Calculated properties

Formula, Symmetry, Method, DFT-r2SCAN SH adsorption energy [eV]
tetragonal Mg-Pt-Hg compound Mg5Pt6Hg (001), P4/mmm, r2SCAN meta-GGA, -0.51